First-principles data

According to DFT-LDA, a nanosheet of AuBr (+6% uniaxial strain in its plane, at right angles to a shortest lattice vector) has an E_vac − E_VBM of 5.28 eV.
At the DFT (PBEsol) level, Ti₂ZrHfBa₄O₁₂ [I4/mmm] (-0.5% biaxial strain in the (001) plane) shows a lattice constant a of 8.095 Å, a c-axis length of 8.227 Å, a calculated density of 6.818 g cm⁻³, a mean nearest-neighbour distance of 2.170 Å, a shortest Zr–neighbor distance in the first coordination shell of 2.067 Å and a longest Zr bond length in the first coordination shell of 2.089 Å.
According to GLLB-SC, a nanosheet of WCu₂S₂Se₂ (-1.6% biaxial strain in its plane) has a conduction-band effective mass of 1.16 m_0.
At the SevenNet-l3i5+D3(BJ) (machine-learned potential) level, In₂Sc₂YN₅ [R3m] (remark: without LO-TO splitting) shows a highest optical phonon frequency at Γ of 632 1/cm.
At the SevenNet-l3i5 (machine-learned potential) level, HfZrCa₂O₆ [P4/mmm] shows a lowest Γ-point phonon frequency excluding acoustic modes (imaginary reported as negative) of -215.8 1/cm.
At the DFT (PBEsol) level, KLaTi2O6 [Amm2] (-2% biaxial strain in the (001) plane) shows an average volume per atom of 11.5 Å³ per atom.
At the DFT (PBEsol) level, NiVGeSi [Pmn2₁] shows a total magnetic moment per atom of 0.22 μ_B/atom.
At the DFT (PBEsol) level, VTaSe₅ [Pm] shows a mean first-shell distance ⟨R⟩ for the Se site of 2.575 Å.